DFT results

According to DFT-r2SCAN, europium oxysulfate (space group C2/c, no. 15) has a number of 5d electrons per europium atom in filled states of 1.1, a DOS-weighted average of E − EF over occupied Eu 5d states of -3.15 eV, a number of 4f electrons per europium atom in filled states of 6.2, a DOS-weighted average of E − EF over occupied Eu 4f states of -1.18 eV, a number of 3p electrons per sulfur atom in filled states of 1.2 and a DOS-weighted average of E − EF over occupied S 3p states of -7.51 eV.

At the DFT-r2SCAN level, AuPd₈As₂ (space group C2/m, no. 12) shows a number of 4d electrons per palladium atom in filled states of 9.3, a DOS-weighted average of E − EF over occupied Pd 4d states of -2.73 eV, a number of 5d electrons per gold atom in filled states of 9.7, a DOS-weighted average of E − EF over occupied Au 5d states of -3.83 eV, a number of 4s electrons per arsenic atom in filled states of 1.6 and a DOS-weighted average of E − EF over occupied As 4s states of -12.43 eV.

At the DFT-r2SCAN level, Al₈V₅ (space group Cm, no. 8) shows a number of 3d electrons per vanadium atom in filled states of 4.0, a DOS-weighted average of E − EF over occupied V 3d states of -1.70 eV, a number of 3p electrons per aluminum atom in filled states of 2.2 and a DOS-weighted average of E − EF over occupied Al 3p states of -3.76 eV.

According to DFT-r2SCAN, NbYbLa₂O₆ (space group P2₁/c, no. 14) has a number of 4f electrons per ytterbium atom in filled states of 13.6, an occupied Yb 4f band center relative to the valence band maximum of -0.30 eV, a number of 4d electrons per niobium atom in filled states of 2.8, an occupied Nb 4d band center relative to the valence band maximum of -5.26 eV, a number of 2p electrons per oxygen atom in filled states of 4.8 and an occupied O 2p band center relative to the valence band maximum of -5.68 eV.

At the r²SCAN+U level, CaV2O4 (space group P21/c) shows a number of 3d electrons per vanadium atom in filled states of 3.1, an occupied V 3d band center relative to the valence band maximum of -2.32 eV, a number of 2p electrons per oxygen atom in filled states of 5.1 and an occupied O 2p band center relative to the valence band maximum of -4.23 eV.

At the r²SCAN+rVV10 level, AgTlTeCl₆ (space group P312, no. 149) shows a number of 6s electrons per thallium atom in filled states of 2.0, an occupied Tl 6s band center relative to the valence band maximum of -3.36 eV, a number of 6p electrons per thallium atom in filled states of 0.7, a number of 4d electrons per silver atom in filled states of 9.9, an occupied Ag 4d band center relative to the valence band maximum of -1.59 eV and a number of 5s electrons per tellurium atom in filled states of 2.0.

At the DFT-r2SCAN level, In₂Au₂Y (space group Pmmn, no. 59) shows a number of 5p electrons per indium atom in filled states of 2.2 and a DOS-weighted average of E − EF over occupied In 5p states of -3.17 eV.

According to DFT-r2SCAN, Pt₂Ta₃Ti₃ (space group Pmm2, no. 25) has a number of 3d electrons per titanium atom in filled states of 2.9, a DOS-weighted average of E − EF over occupied Ti 3d states of -1.51 eV, a number of 5d electrons per tantalum atom in filled states of 4.1, a DOS-weighted average of E − EF over occupied Ta 5d states of -2.26 eV, a number of 5d electrons per platinum atom in filled states of 8.7 and a DOS-weighted average of E − EF over occupied Pt 5d states of -4.39 eV.

According to r²SCAN+rVV10, C₆H₄Cl₃N (space group P2₁, no. 4) has a number of 3p electrons per chlorine atom in filled states of 5.1 and an occupied Cl 3p band center relative to the valence band maximum of -3.78 eV.

According to DFT-r2SCAN, Ga₄PtPd₃Ca₂ (space group P-4m2, no. 115) has a number of 4d electrons per palladium atom in filled states of 9.3, a DOS-weighted average of E − EF over occupied Pd 4d states of -3.58 eV, a number of 5d electrons per platinum atom in filled states of 9.0, a DOS-weighted average of E − EF over occupied Pt 5d states of -3.68 eV, a number of 4s electrons per gallium atom in filled states of 1.3 and a DOS-weighted average of E − EF over occupied Ga 4s states of -6.61 eV.

At the DFT-r2SCAN level, Cu2Sb-type dimanganese antimonide shows a number of 3d electrons per manganese atom in filled states of 5.6, a DOS-weighted average of E − EF over occupied Mn 3d states of -3.47 eV, a number of 5s electrons per antimony atom in filled states of 1.7, a DOS-weighted average of E − EF over occupied Sb 5s states of -10.29 eV, a number of 5p electrons per antimony atom in filled states of 4.2 and a DOS-weighted average of E − EF over occupied Sb 5p states of -3.76 eV.

According to r²SCAN+rVV10, VHgO₃ (space group P-1, no. 2) has a number of 5d electrons per mercury atom in filled states of 9.9, an occupied Hg 5d band center relative to the valence band maximum of -5.43 eV, a number of 3d electrons per vanadium atom in filled states of 2.9, an occupied V 3d band center relative to the valence band maximum of -3.68 eV, a number of 2p electrons per oxygen atom in filled states of 4.8 and an occupied O 2p band center relative to the valence band maximum of -2.82 eV.

At the DFT-r2SCAN level, ordered SrSn₀.₅Ge₀.₅ (space group Amm2, no. 38) shows a number of 4p electrons per germanium atom in filled states of 3.6 and a DOS-weighted average of E − EF over occupied Ge 4p states of -2.22 eV.

According to r²SCAN+U, V₂CrBaO₈ (space group P-3m1, no. 164) has a number of 5p electrons per barium atom in filled states of 5.9, an occupied Ba 5p band center relative to the valence band maximum of -10.70 eV, a number of 3d electrons per chromium atom in filled states of 3.8, an occupied Cr 3d band center relative to the valence band maximum of -3.31 eV, a number of 3d electrons per vanadium atom in filled states of 2.9 and an occupied V 3d band center relative to the valence band maximum of -3.50 eV.

At the DFT-r2SCAN level, Sn₃Ni₂Mg₃ (space group Cmcm, no. 63) shows a number of 3d electrons per nickel atom in filled states of 9.0, a DOS-weighted average of E − EF over occupied Ni 3d states of -1.96 eV, a number of 5s electrons per tin atom in filled states of 1.6, a DOS-weighted average of E − EF over occupied Sn 5s states of -7.76 eV, a number of 5p electrons per tin atom in filled states of 3.5 and a DOS-weighted average of E − EF over occupied Sn 5p states of -3.18 eV.

According to DFT-r2SCAN, VMoRh2 (space group Cmmm) has a number of 3d electrons per vanadium atom in filled states of 3.8, a DOS-weighted average of E − EF over occupied V 3d states of -1.79 eV, a number of 4d electrons per molybdenum atom in filled states of 5.2, a DOS-weighted average of E − EF over occupied Mo 4d states of -2.76 eV, a number of 4d electrons per rhodium atom in filled states of 8.2 and a DOS-weighted average of E − EF over occupied Rh 4d states of -3.16 eV.

At the r²SCAN+rVV10 level, C2H3BF4LiN (space group P21/c) shows a number of 2p electrons per boron atom in filled states of 0.8, an occupied B 2p band center relative to the valence band maximum of -5.04 eV, a number of 2p electrons per carbon atom in filled states of 3.0, an occupied C 2p band center relative to the valence band maximum of -2.91 eV, a number of 2p electrons per nitrogen atom in filled states of 3.6 and an occupied N 2p band center relative to the valence band maximum of -1.05 eV.

According to r²SCAN+rVV10, C15H13BrCl2N2O3 (space group P-1) has a number of 2p electrons per nitrogen atom in filled states of 3.7, an occupied N 2p band center relative to the valence band maximum of -5.12 eV, a number of 4p electrons per bromine atom in filled states of 5.0, an occupied Br 4p band center relative to the valence band maximum of -2.28 eV, a number of 3p electrons per chlorine atom in filled states of 5.0 and an occupied Cl 3p band center relative to the valence band maximum of -3.46 eV.

According to DFT-r2SCAN, NiYSi₃ (space group I4mm, no. 107) has a number of 4d electrons per yttrium atom in filled states of 2.3, a DOS-weighted average of E − EF over occupied Y 4d states of -3.78 eV, a number of 3d electrons per nickel atom in filled states of 8.9, a DOS-weighted average of E − EF over occupied Ni 3d states of -3.25 eV, a number of 3p electrons per silicon atom in filled states of 2.8 and a DOS-weighted average of E − EF over occupied Si 3p states of -4.60 eV.

At the DFT-r2SCAN level, Sn₂Sc₂Ca₂O (space group I4/mmm, no. 139) shows a number of 2p electrons per oxygen atom in filled states of 5.1 and a DOS-weighted average of E − EF over occupied O 2p states of -5.79 eV.

According to DFT-r2SCAN, Hf3PdPt2ZnIn2 (space group Amm2) has a number of 3d electrons per zinc atom in filled states of 9.9, a DOS-weighted average of E − EF over occupied Zn 3d states of -7.37 eV, a number of 5s electrons per indium atom in filled states of 1.1, a DOS-weighted average of E − EF over occupied In 5s states of -6.47 eV, a number of 5p electrons per indium atom in filled states of 2.5 and a DOS-weighted average of E − EF over occupied In 5p states of -3.18 eV.

At the r²SCAN+rVV10 level, Bi₂Sc₃ (space group P4/m, no. 83) shows a number of 3d electrons per scandium atom in filled states of 1.9, a DOS-weighted average of E − EF over occupied Sc 3d states of -1.75 eV, a number of 6s electrons per bismuth atom in filled states of 1.7, a DOS-weighted average of E − EF over occupied Bi 6s states of -11.49 eV, a number of 6p electrons per bismuth atom in filled states of 4.0 and a DOS-weighted average of E − EF over occupied Bi 6p states of -3.05 eV.

At the DFT-r2SCAN level, InIr₅Ca₂Si₂ (space group P4/mbm, no. 127) shows a number of 3p electrons per silicon atom in filled states of 2.8 and a DOS-weighted average of E − EF over occupied Si 3p states of -4.74 eV.

According to DFT-r2SCAN, Sn₃Pt₂PdYbCe₂ (space group Amm2, no. 38) has a number of 5d electrons per cerium atom in filled states of 2.2, a DOS-weighted average of E − EF over occupied Ce 5d states of -2.76 eV, a number of 4f electrons per cerium atom in filled states of 1.2, a DOS-weighted average of E − EF over occupied Ce 4f states of -0.28 eV, a number of 5d electrons per ytterbium atom in filled states of 1.9 and a DOS-weighted average of E − EF over occupied Yb 5d states of -3.46 eV.